r2SCAN gives CaLa in P4/nmm a second-order elastic constant C11 of 42.0 GPa, a second-order elastic constant C12 of 2.4 GPa, a second-order elastic constant C13 of 15.6 GPa, a second-order elastic constant C33 of 30.0 GPa, a second-order elastic constant C44 of 18.8 GPa and a second-order elastic constant C66 of 6.3 GPa.